First-principles data

1. unmodified copper (111), ordered monolayer of the carboxylic acid C3H6O2 (R-COOH → RCOO* + ½ H2, R = ethyl), 5.21 molecules per nm², 2 per cell: rev-vdW-DF2 avg. no. of bonds to substrate 2 per molecule, average O–Cu bond length (molecule–surface) 2.00 Å
2. unmodified molybdenum (110), ordered monolayer of the amine C6H7N (R-NH2 → RNH2*, R = phenyl), 3.58 molecules per nm², 1 per cell: rev-vdW-DF2 avg. no. of bonds to substrate 6 per molecule, N_ads–Mo_surf bond distance 2.22 Å, average C–Mo bond length (molecule–surface) 2.41 Å
3. unmodified ruthenium (0001), ordered monolayer of the phosphonic acid C2H7O3P (R-PO(OH)2 → RPO3H* + ½ H2, R = ethyl), 4.54 molecules per nm², 2 per cell: rev-vdW-DF2 avg. no. of bonds to substrate 3 per molecule, average O–Ru bond length (molecule–surface) 2.23 Å
4. unmodified tungsten (110), ordered monolayer of the amine C6H7N (R-NH2 → RNH2*, R = phenyl), 4.72 molecules per nm², 2 per cell: rev-vdW-DF2 avg. no. of bonds to substrate 1 per molecule, average N–W bond length (molecule–surface) 2.39 Å
5. bare m-HfO2(-111) surface, ordered monolayer of the phosphonic acid C12H11O3P (R-PO(OH)2 → RPO3H* + H*, R = biphenyl-4-yl, H* on a surface anion), 2.29 molecules per nm², 1 per cell: rev-vdW-DF2 avg. no. of bonds to substrate 2 per molecule, average O–Hf bond length (molecule–surface) 2.12 Å